Calculated properties

crystal	case	method	remark	r(Si-Cl) [Å]	minimum Si–Ge bond length [Å]	longest Si–Ge bond length [Å]	length of the Si-F bond to the adsorbed species [Å]
Cl-terminated Si0.5Ge0.5(100)-(2×1) (one Cl per dimer atom)	surface Si atom (bonded to Cl and 2 Ge, and to F of the adsorbate; 1.2 Å below the adsorbate-free surface's top heavy atom) beside reacted F2 (split into 2 × F (on Si)), coverage 0.82 × 10¹⁴ cm⁻²	r²SCAN+rVV10	one random arrangement of the alloy; other products may be lower	2.03	2.44	2.45	1.61